At the r2SCAN ΔSCF on r2SCAN+rVV10 geometries level, an O atom (in C3H9O4Si; bonded to O and Si) of the adsorbed product of the step O-SiMe2(OMe)* + O3 → O-SiMe(OMe)(OOOMe)* (earlier: SiMe2(OMe)2 binds at O-H and loses OMe as MeOH) on OH-terminated α-cristobalite SiO<sub>2</sub>(101) bearing 4.9 single Si–OH groups per square nanometer (surface concentration Γ = 0.61 nm⁻²) (remark: its lab check passed, but had no case like this; the product may have lower forms; less sure, as electrons probably drifted into a level that the hole pulls down) shows an O 1s BE (vs. E<sub>vac</sub> of the adsorbate-free surface, one-point calibration to experiment) of 538.88 eV, a XPS chemical shift of O 1s from the substrate component of 0.91 eV and an O 1s core-level shift from the substrate line (final-state part only) of -0.48 eV.
According to PBEsol ΔSCF on r2SCAN+rVV10 geometries, a surface O atom (bonded to H, and to C of the adsorbate; 1.3 Å above the adsorbate-free surface's top heavy atom) beside reacted CF2 (split into CHFO (with OH from the slab, on Zr) and F (on Zr)) on OH-terminated m-ZrO<sub>2</sub>(-111) (4.5 bridging OH nm⁻²) (surface concentration Γ = 0.75 nm⁻²) (remark: its lab check passed, but had no case like this; other products may be lower; less sure, as electrons probably drifted into a level that the hole pulls down) has an O 1s BE (vs. E<sub>vac</sub> of the adsorbate-free surface, one-point calibration to experiment) of 540.54 eV and a XPS chemical shift of O 1s from the substrate component of 5.71 eV.
At the HSE06 ΔSCF on r2SCAN+rVV10 geometries level, a surface O atom (bonded to 2 Al, and to Ga of the adsorbate; level with the adsorbate-free surface's top heavy atom; one of 2 alike) beside the adsorbed product of the step O-H* + O-GaEt2* → (O)2GaEt* + C2H6 (earlier: GaEt3 binds at O-H and loses Et as C2H6) on hydroxylated α-Al<sub>2</sub>O<sub>3</sub>(0001) slab carrying 15.3 bridging OH groups per square nanometer of surface (surface concentration Γ = 0.73 nm⁻²) (remark: its lab check passed, but had no case like this; the product may have lower forms) shows an O 1s BE (vs. E<sub>vac</sub> of the adsorbate-free surface, one-point calibration to experiment) of 533.77 eV and a XPS chemical shift of O 1s from the substrate component of -0.39 eV.
According to r2SCAN ΔSCF on r2SCAN+rVV10 geometries, a surface O atom (bonded to Zn, and to C of the adsorbate; accepting an H bond from O; 0.6 Å above the adsorbate-free surface's top heavy atom) beside intact adsorbed hexafluoroacetylacetone (enol) on hydroxylated wurtzite ZnO(0001) (5.6 bridging OH/nm²) (surface concentration Γ = 0.92 nm⁻²) (remark: its lab check passed, but had no case like this; the slab has an unscreened polarization field; the slab's own field lowers the top's lines by roughly 0.2 eV against the substrate's; a bond of the surface opens) has an O 1s BE (vs. E<sub>vac</sub> of the adsorbate-free surface, one-point calibration to experiment) of 534.20 eV, a XPS chemical shift of O 1s from the substrate component of 0.92 eV and an O 1s initial-state shift vs. the substrate line of -0.14 eV.